Computed values

With r²SCAN, we obtain for an O atom (bonded to 1 In and 2 Ga; to 2 In and 2 Ga without the defect; 3.16 Å from the defect) at two interstitial H from a split H2 (charge 0; as one H on metal and a hydroxyl; the metals nearest to either H are In at 1.7 Å, Ga at 2.5 Å, In at 2.7 Å, In at 2.8 Å and In at 3.0 Å) in indium gallium oxide (amorphous, 2 In per 1 Ga) (remark: not checked against measurements; a learned potential made the glass; with the core hole its sign may differ) an initial-state O 1s binding-energy shift (relative to its element's mean in the defect-free film) of 0.03 eV and an initial-state O 1s binding-energy shift (relative to the same atom without the defect) of -0.33 eV.
Calculations on an O atom (bonded to 3 In; to 4 In without the defect; 2.83 Å from the defect) at an O vacancy with one H 2.8 Å away (charge -1; as H on metal; the missing O was bonded to 2 In and 1 Zn; the metals nearest to the vacant site are In at 1.8 Å, Zn at 1.9 Å, In at 2.5 Å, Zn at 2.7 Å and In at 3.6 Å) in amorphous In-Zn oxide (In:Zn = 5:1) with r²SCAN (remark: not checked against measurements; a learned potential made the glass; it may ionize in a larger cell; metals trap two of the electrons, and in HSE06 such forms are almost never as stable as charge +1; without the cell's charged background, about 0.2 eV higher per unit of positive charge; with the core hole its sign may differ) yield an initial-state O 1s binding-energy shift (relative to its element's mean in the defect-free film) of -0.45 eV and an initial-state O 1s binding-energy shift (relative to the same atom without the defect) of -0.21 eV.
Calculations on an O atom (bonded to 1 In and 3 Zn; 3.21 Å from the defect) at an O vacancy with one H 2.9 Å away (charge -1; as H on metal; the missing O was bonded to 1 In and 3 Zn; the metals nearest to the vacant site are Zn at 1.5 Å, Zn at 1.6 Å, Zn at 1.9 Å, In at 2.7 Å and In at 2.9 Å) in amorphous In-Zn oxide (In:Zn = 1:2) with r²SCAN (remark: not checked against measurements; a learned potential made the glass; metals trap two of the electrons, and in HSE06 such forms are almost never as stable as charge +1; without the cell's charged background, about 0.2 eV higher per unit of positive charge; with the core hole its sign may differ) yield an initial-state O 1s binding-energy shift (relative to its element's mean in the defect-free film) of -0.12 eV and an initial-state O 1s binding-energy shift (relative to the same atom without the defect) of -0.07 eV.
Calculations on an O atom (bonded to 2 Ga and 1 Zn; 3.61 Å from the defect) at interstitial H (charge -1; as a hydroxyl; nearest metals Zn at 2.5 Å, Ga at 2.5 Å, Ga at 2.6 Å, Ga at 2.6 Å and Ga at 2.8 Å) in gallium zinc oxide (amorphous, 5 Ga per 1 Zn) with r²SCAN (remark: not checked against measurements; a learned potential made the glass; metals trap two of the electrons; without the cell's charged background, about 0.2 eV higher per unit of positive charge; with the core hole its sign may differ) yield an initial-state O 1s binding-energy shift (relative to its element's mean in the defect-free film) of -0.07 eV and an initial-state O 1s binding-energy shift (relative to the same atom without the defect) of -0.03 eV.